Simulation summary

Crystal & Symmetry & Functional & Mean atomic volume [Å3/atom] \\
\hline
AlAsTe & Pca21 & r2SCAN & 23 \\
HgMnCl4 & R-3m, rhombohedral & r2SCAN+U+rVV10 & 24 \\
Ba4SrAg2 & P21/m, monoclinic & r2SCAN & 48 \\
La2Pd2Au & P4/mbm & r2SCAN & 24 \\